{"formula": "Ca1 La1 Te2", "sg": "P4/mmm, No. 123", "xc": "HSE06", "enthalpy of formation [eV/atom]": -1.79}
{"formula": "Ga1 La6 Mg4 Sn1", "sg": "Cmmm, No. 65", "case": "2 + 2 superlattice", "xc": "PBEsol", "enthalpy of formation [eV/atom]": -0.30}
{"formula": "Ir1 P1 Si1", "sg": "Pmn21, No. 31", "xc": "PBEsol", "enthalpy of formation [eV/atom]": -0.65}
{"formula": "As2 Ba1 Ni1 W1", "sg": "I-4m2, No. 119", "xc": "SevenNet-0 (machine-learned potential)", "enthalpy of formation [eV/atom]": -0.51}
{"formula": "Fe1 Li1 Nb1 Sn1", "sg": "F-43m, No. 216", "xc": "LDA", "remark": "doubtful: it includes the strain energy of another functional's geometry", "enthalpy of formation [eV/atom]": -0.34}
{"formula": "Ca1 Ga3 Li1", "sg": "I-4m2, No. 119", "xc": "rev-vdW-DF2", "remark": "doubtful: it includes the strain energy of another functional's geometry", "enthalpy of formation [eV/atom]": -0.44}
{"formula": "ordered Fe3Al0.5Ga0.5", "sg": "Pmmn, No. 59", "case": "2 + 2 superlattice", "xc": "HSE06", "remark": "doubtful: it includes the strain energy of another functional's geometry", "enthalpy of formation [eV/atom]": -0.01}
{"formula": "Cl2 Cr1 F1 In1", "sg": "P4/mmm, No. 123", "xc": "vdW-DF2", "remark": "doubtful: it includes the strain energy of another functional's geometry", "enthalpy of formation [eV/atom]": -1.71}
{"formula": "Au1 Cd1 Ti2", "sg": "P21/m, No. 11", "case": "4 + 4 superlattice", "xc": "PBEsol", "enthalpy of formation [eV/atom]": -0.24}
{"formula": "Ge1 Mn2 Pd4 Si1", "sg": "C2/m, No. 12", "case": "2 + 2 superlattice", "xc": "PBEsol", "enthalpy of formation [eV/atom]": -0.39}
{"formula": "Eu2Zn4Si3Ge", "sg": "Amm2", "xc": "MACE-MPA-0 (machine-learned potential)", "enthalpy of formation [eV/atom]": -0.39}
{"formula": "Tl2K2SeS", "sg": "P21/c", "case": "2 + 2 superlattice", "xc": "PBEsol", "enthalpy of formation [eV/atom]": -0.71}